Computed values

| Formula | Symmetry | Method | Remark | ΔE_mix vs. P21/c IrSbP and P21/c IrBiP [meV/atom] |
|---|---|---|---|---|
| Ir2BiSbP2 | P21, #4 | MS2 | doubtful: it includes the strain energy of another functional's geometry | 8.887 |